First-principles data

AlHf3Zr2 in Cmmm
functional: r²SCAN
absorptive part of the interband relative permittivity at 3 eV: 15
absorptive part of the interband relative permittivity at 5 eV: 8.5

MgNi2Ti in P4/mmm
functional: r²SCAN
absorptive part of the interband relative permittivity at 0.5 eV: 36
absorptive part of the interband relative permittivity at 0.75 eV: 27
absorptive part of the interband relative permittivity at 1 eV: 21
absorptive part of the interband relative permittivity at 1.25 eV: 17
absorptive part of the interband relative permittivity at 1.5 eV: 13
absorptive part of the interband relative permittivity at 2 eV: 13

CaGaIn2Sn in Cmcm
functional: r²SCAN
absorptive part of the interband relative permittivity at 0.5 eV: 143
absorptive part of the interband relative permittivity at 0.75 eV: 110
absorptive part of the interband relative permittivity at 1 eV: 78
absorptive part of the interband relative permittivity at 1.25 eV: 56
absorptive part of the interband relative permittivity at 1.5 eV: 37
absorptive part of the interband relative permittivity at 2 eV: 22

AlCu2Y in Fm-3m
functional: r²SCAN
absorptive part of the interband relative permittivity at 0.5 eV: 15
absorptive part of the interband relative permittivity at 0.75 eV: 29
absorptive part of the interband relative permittivity at 1 eV: 29
absorptive part of the interband relative permittivity at 1.25 eV: 23
absorptive part of the interband relative permittivity at 1.5 eV: 19
absorptive part of the interband relative permittivity at 2 eV: 14

LaPt2Zn4 in P4_2/mnm
functional: r²SCAN
absorptive part of the interband relative permittivity at 0.5 eV: 66
absorptive part of the interband relative permittivity at 0.75 eV: 44
absorptive part of the interband relative permittivity at 1 eV: 35
absorptive part of the interband relative permittivity at 1.25 eV: 26
absorptive part of the interband relative permittivity at 1.5 eV: 22
absorptive part of the interband relative permittivity at 2 eV: 17

Hf2TiRh in P4/mmm
functional: r²SCAN
absorptive part of the interband relative permittivity at 0.5 eV: 74
absorptive part of the interband relative permittivity at 0.75 eV: 59
absorptive part of the interband relative permittivity at 1 eV: 57
absorptive part of the interband relative permittivity at 1.25 eV: 46
absorptive part of the interband relative permittivity at 1.5 eV: 28
absorptive part of the interband relative permittivity at 2 eV: 17

TaV5C3 in C2/m
functional: r²SCAN
absorptive part of the interband relative permittivity at 0.5 eV: 61
absorptive part of the interband relative permittivity at 0.75 eV: 40
absorptive part of the interband relative permittivity at 1 eV: 35
absorptive part of the interband relative permittivity at 1.25 eV: 32
absorptive part of the interband relative permittivity at 1.5 eV: 26
absorptive part of the interband relative permittivity at 2 eV: 21

InMg2Sc in Amm2
functional: r²SCAN
absorptive part of the interband relative permittivity at 0.5 eV: 72
absorptive part of the interband relative permittivity at 0.75 eV: 39
absorptive part of the interband relative permittivity at 1 eV: 28
absorptive part of the interband relative permittivity at 1.25 eV: 29
absorptive part of the interband relative permittivity at 1.5 eV: 28
absorptive part of the interband relative permittivity at 2 eV: 20

BaP4Rh2 in I4/mmm
functional: r²SCAN
absorptive part of the interband relative permittivity at 0.5 eV: 63
absorptive part of the interband relative permittivity at 0.75 eV: 20
absorptive part of the interband relative permittivity at 1 eV: 14
absorptive part of the interband relative permittivity at 1.25 eV: 11
absorptive part of the interband relative permittivity at 1.5 eV: 10
absorptive part of the interband relative permittivity at 2 eV: 12

CaHf2Ir3 in P4/mmm
functional: r²SCAN
absorptive part of the interband relative permittivity at 0.5 eV: 51
absorptive part of the interband relative permittivity at 0.75 eV: 41
absorptive part of the interband relative permittivity at 1 eV: 33
absorptive part of the interband relative permittivity at 1.25 eV: 28
absorptive part of the interband relative permittivity at 1.5 eV: 24
absorptive part of the interband relative permittivity at 2 eV: 13

PtRh3Sn4 in Pm
functional: r²SCAN
absorptive part of the interband relative permittivity at 3 eV: 11
absorptive part of the interband relative permittivity at 5 eV: 11

NiRuZr2 in P4/mmm
functional: r²SCAN
absorptive part of the interband relative permittivity at 3 eV: 15
absorptive part of the interband relative permittivity at 5 eV: 13